orthorhombic GeOsSe (space group Pmn21); r2SCAN+rVV10; shear modulus: 114 GPa; tensile modulus: 275 GPa
Tl2CuAuO2 (space group F222), (010) surface; r2SCAN+U; surface energy γ: 0.23 J/m^2
tetragonal MgAs2 (space group I4122), (110) face; r2SCAN+rVV10; surface energy γ: 0.74 J/m^2
orthorhombic CuAsTeSe (space group Pmc21); r2SCAN+rVV10; calculated band gap: 0.12 eV
rhombohedral SrHf3C2N2 (space group R-3m); r2SCAN meta-GGA; average volume per atom: 13.4 Å3/atom
alpha-PbSnF4 (space group P4/nmm), (001) surface; r2SCAN+rVV10; ionisation energy: 5.93 eV
Fe4CoGa (space group P4/mmm); r2SCAN meta-GGA; average volume per atom: 11.9 Å3/atom
rhombohedral Ba8Hf3Zr5O24 (space group R-3m); HSE06 hybrid DFT; calculated smallest direct gap: 4.81 eV; calculated E_gap with SO coupling: 4.77 eV